{"formula": "Fe1 Pd1", "sg": "R-3m", "xc": "WC", "DOS near EF (about ±0.2 eV) [states/eV per atom]": 0.820, "average electron speed at the Fermi level [10⁵ m/s]": 4.012, "spin polarisation near the Fermi level [%]": -66.16, "maximum local spin moment [Bohr magnetons]": 2.861, "experiment": "Fe1 Pd1 (CuAu type, P4/mmm): ordered moment = 2.9 μB (for Fe, ordered state)"}
{"formula": "Nb2CIn MAX phase", "sg": "P63/mmc", "xc": "r2SCAN meta-GGA", "DOS near EF (about ±0.2 eV) [states/eV per atom]": 0.434}
{"formula": "Bi2 Mg1 Zr1", "sg": "R-3m", "case": "-1% [0001] uniaxial strain", "xc": "r2SCAN meta-GGA", "DOS near EF (about ±0.2 eV) [states/eV per atom]": 0.323, "average electron speed at the Fermi level [10⁵ m/s]": 5.380}
{"formula": "W3GeSi5", "sg": "Cm", "xc": "DFT-LDA", "remark": "doubtful", "DOS near EF (about ±0.2 eV) [states/eV per atom]": 0.093}
{"formula": "SiSn", "sg": "Pm-3m", "xc": "RPBE", "DOS near EF (about ±0.2 eV) [states/eV per atom]": 0.551, "average electron speed at the Fermi level [10⁵ m/s]": 13.19}
{"formula": "Pb2CdSn2Te5", "sg": "P4mm", "xc": "SCAN", "remark": "doubtful", "DOS near EF (about ±0.2 eV) [states/eV per atom]": 0.300}
{"formula": "T′-La2CuO4", "sg": "I4/mmm", "case": "at 2 GPa", "xc": "PBE+rVV10L", "remark": "doubtful", "DOS near EF (about ±0.2 eV) [states/eV per atom]": 0.148}
{"formula": "CsCl-type HfCo", "case": "at 4 GPa", "xc": "GGA-PBEsol", "remark": "not the ground state", "DOS near EF (about ±0.2 eV) [states/eV per atom]": 1.012, "average electron speed at the Fermi level [10⁵ m/s]": 3.757, "spin polarisation near the Fermi level [%]": -11.77, "mean ρ0 × λ over crystal directions [10⁻¹⁶ Ω m²]": 6.449}
{"formula": "N3 Nb2 Ta1", "sg": "Immm", "xc": "GGA-PBE", "DOS near EF (about ±0.2 eV) [states/eV per atom]": 0.449}
{"formula": "Ni1 Pd1 Si2", "sg": "Pmn2_1", "case": "+3.6% [001]/[100] shear strain", "xc": "PW91", "DOS near EF (about ±0.2 eV) [states/eV per atom]": 0.312}
{"formula": "C1 N2 Nb1 Ti2", "sg": "I4mm", "case": "at the lattice parameters of Hf2NbCN2", "xc": "r2SCAN meta-GGA", "DOS near EF (about ±0.2 eV) [states/eV per atom]": 0.376}
{"formula": "Sr2HfSnSe6", "sg": "P4/mmm", "case": "at 2.5 GPa", "xc": "GGA-PBEsol", "DOS near EF (about ±0.2 eV) [states/eV per atom]": 0.350}
{"formula": "C1 Hf1 Mo1 N1", "sg": "P3m1", "case": "+6.75% [11-20]/[0001] shear strain", "xc": "GGA-PBE", "DOS near EF (about ±0.2 eV) [states/eV per atom]": 0.380, "average electron speed at the Fermi level [10⁵ m/s]": 3.803, "E(ε) − E(0) [meV/atom]": 18.57, "shear component of the stress tensor [GPa]": 7.942}
{"formula": "Cu2 Nb1 Ti1", "sg": "Pmm2", "case": "at 8 GPa", "xc": "GGA-PBEsol", "DOS near EF (about ±0.2 eV) [states/eV per atom]": 0.691, "average electron speed at the Fermi level [10⁵ m/s]": 3.942}
{"formula": "B1 Bi2 In1", "sg": "R3m", "xc": "GGA-PBEsol", "DOS near EF (about ±0.2 eV) [states/eV per atom]": 0.500}
{"formula": "Ag1 Al3 Sn1", "sg": "Cm", "case": "at 10 GPa", "xc": "rSCAN", "DOS near EF (about ±0.2 eV) [states/eV per atom]": 0.337}
{"formula": "Bi1 O3 Ti1", "sg": "R3m", "xc": "AM05", "DOS near EF (about ±0.2 eV) [states/eV per atom]": 0.630}
{"formula": "CoZnO2", "sg": "R-3m", "xc": "GGA-PBEsol", "DOS near EF (about ±0.2 eV) [states/eV per atom]": 0.664, "average electron speed at the Fermi level [10⁵ m/s]": 1.384, "spin polarisation near the Fermi level [%]": -99.47, "maximum local spin moment [Bohr magnetons]": 2.546}
{"formula": "Pt1 S6 Sn1 Ta1", "sg": "P3m1", "case": "at 1 GPa", "xc": "vdW-DF-cx", "DOS near EF (about ±0.2 eV) [states/eV per atom]": 0.234}
{"formula": "TiTaCAl", "sg": "R3m", "case": "-1.5% uniaxial strain along [11-20]", "xc": "GGA-PBE", "DOS near EF (about ±0.2 eV) [states/eV per atom]": 0.322, "average electron speed at the Fermi level [10⁵ m/s]": 3.609, "E(ε) − E(0) [meV/atom]": 3.038, "uniaxial tensile stress (negative in compression) [GPa]": -4.481}
{"formula": "MgAu2SiO4", "sg": "P-3m1", "xc": "GGA-PBE", "DOS near EF (about ±0.2 eV) [states/eV per atom]": 0.678}
{"formula": "Co1 Mn1 Ni1 Pt1", "sg": "Imma", "case": "(001)-plane biaxial strain: -2%", "xc": "GGA-PBEsol", "DOS near EF (about ±0.2 eV) [states/eV per atom]": 1.224, "spin polarisation near the Fermi level [%]": 0.44, "maximum local spin moment [Bohr magnetons]": 2.882, "E(ε) − E(0) [meV/atom]": 15.01, "mean in-plane stress (negative in compression) [GPa]": -9.476}
{"formula": "Nb3Sn", "sg": "Pm-3m", "case": "-1.5% biaxial strain in the (111) plane, other dimensions held", "xc": "GGA-PBEsol", "DOS near EF (about ±0.2 eV) [states/eV per atom]": 0.992}
{"formula": "Ni1 Pt4 Si5", "sg": "P3m1", "xc": "GGA-PBEsol", "DOS near EF (about ±0.2 eV) [states/eV per atom]": 0.370}
{"formula": "Cu1 In1", "sg": "R-3m", "xc": "PBE+D3(BJ)", "DOS near EF (about ±0.2 eV) [states/eV per atom]": 0.360, "average electron speed at the Fermi level [10⁵ m/s]": 12.05, "relative total energy (P3m1 phase taken as zero) [meV/atom]": -49.72}
{"formula": "ordered Hf0.75Ti0.25N", "sg": "Pm-3m", "xc": "AM05", "DOS near EF (about ±0.2 eV) [states/eV per atom]": 0.383}
{"formula": "C1 Ge1 Sn2", "sg": "P6_3mc", "case": "+2% (0001) biaxial strain, out-of-plane dimension fixed", "xc": "GGA-PBEsol", "DOS near EF (about ±0.2 eV) [states/eV per atom]": 0.194, "E(ε) − E(0) [meV/atom]": 8.296, "mean in-plane stress (negative in compression) [GPa]": 2.988}
{"formula": "Al2 Cu1 Ir1", "sg": "Cmme", "case": "(010)-plane biaxial strain: +1.2%", "xc": "GGA-PBE", "DOS near EF (about ±0.2 eV) [states/eV per atom]": 0.086}
{"formula": "Co3 Fe1", "sg": "Pmmm", "xc": "DFT-LDA", "DOS near EF (about ±0.2 eV) [states/eV per atom]": 1.285, "average electron speed at the Fermi level [10⁵ m/s]": 2.520, "spin polarisation near the Fermi level [%]": -25.72, "maximum local spin moment [Bohr magnetons]": 2.258}
{"formula": "awaruite (FeNi3)", "xc": "rSCAN", "DOS near EF (about ±0.2 eV) [states/eV per atom]": 0.591, "spin polarisation near the Fermi level [%]": -54.48, "maximum local spin moment [Bohr magnetons]": 3.165, "experiment": "ordered moment = 2.97 μB (Cu3Au type, for Fe, ordered, neutron diffraction)"}
{"formula": "Mn1 S2", "sg": "Pnnm", "case": "uniaxial ε_[100] = +1.5%, ε⊥ = 0", "xc": "AM05", "remark": "doubtful", "DOS near EF (about ±0.2 eV) [states/eV per atom]": 0.282}
{"formula": "N1 Nb1", "sg": "P6_3mc", "xc": "GGA-PBEsol", "DOS near EF (about ±0.2 eV) [states/eV per atom]": 0.290, "average electron speed at the Fermi level [10⁵ m/s]": 3.292, "energy per atom referenced to form 1 in space group P63/mmc [meV/atom]": 264.6}